Mg3Rh3Bi (R-3m) by r2SCAN meta-GGA → V/N 18 A^3/atom